Simulation summary

compound  symmetry  case  functional  remark  result
Cu5Ge  C2/m  (100) surface, 15.3 Å film  DFT (PBEsol)  -  surface energy 1.63 J m⁻²
Al₂GeTe  I4̄2d  -  DFT (PBEsol)  -  softest optical mode frequency at q = 0 (negative if unstable) 65.92 cm^-1
Ga₃Bi  P6₃/mmc  -  r2SCAN-L  doubtful: it includes the strain energy of another functional's geometry  E_form 0.19 eV/atom
NbW₃Te₈  -  2D form  PET-MAD-S 1.6 (machine-learned potential)  -  E_form -0.20 eV/atom
Cd₄Zn₂S₃Te₃  P3m1  substitutional In on the Cd site (site 2 of 4), on 1 of 12 sublattice sites  DFT (PBEsol)  -  substitutional energy 0.81 eV
Y₂IrIn  P4/mmm  -  DFT (PBEsol)  -  elastic stiffness coefficient c33 85.20 GPa; elastic stiffness coefficient c44 51.50 GPa; VRH Poisson's ratio 0.352; isotropic aggregate VP 3.698 km s⁻¹; transverse wave speed cT in a polycrystalline solid 1.768 km s⁻¹; Debye temperature from elastic constants 209.4 K
Ga₂BiSbO₈  Cmmm  -  r2SCAN meta-GGA  -  lattice parameter along the a axis 6.463 Å; b-axis lattice constant 6.634 Å; unit-cell parameter c 6.288 Å; crystallographic density Dx 7.369 g cm⁻³; average distance from each atom to its closest neighbor 1.991 Å; shortest interatomic distance 1.971 Å
TiAgIn  -  (112̄0)-oriented film, approximately 9 Å thick  r2SCAN meta-GGA  -  D(E) averaged from about 0.2 eV below to about 0.2 eV above EF 0.902 states/eV per atom
VNi₂Zn  P4/mmm  (1 1 0)-oriented surface, 5.4-Å-thick slab  DFT-LDA  -  work function Φ 4.80 eV
BaTl2MoWO8  R3m  -  HSE06 hybrid DFT  -  E_form -2.07 eV/atom
Pd9AuSn2  P4/mmm  neutral Pd vacancy (site 2 of 4), 24-atom cell  mTASK  -  D(E) averaged from about 0.4 eV below to about 0.4 eV above EF 0.681 states/eV per atom
hexagonal barium bromide  P6̄2m  (101̄0)-oriented surface, 7.3-Å-thick slab  DFT (PBEsol)  -  E_vac − E_CBM 2.59 eV
Ti₃Zn₂Ga  C2/m  substitutional Cd on the Ga site, on 1 of 6 sublattice sites  BEEF-vdW  doubtful: it includes the strain energy of another functional's geometry  substitutional energy 1.35 eV
Li2PbO3  -  (010) film, about 14 Å thick, with Zr for the outermost Pb  HSE06 hybrid DFT  -  computed lowest direct band-gap energy E_dir 1.921 eV
Sr₅Pd₂Ag  Fmmm  neutral interstitial N, supercell size: 32 atoms, reference: pure elements  HSE06 hybrid DFT  doubtful: it includes the strain energy of another functional's geometry  energy of formation -0.42 eV
KNa₂Cu₃P₂  R3̄m  substitutional Mg on the Na site, on 1 of 8 sublattice sites  r2SCAN+D4  -  computed widest gap in the density of states around EF 0.383 eV; computed electronic gap between occupied and empty levels 0.000 eV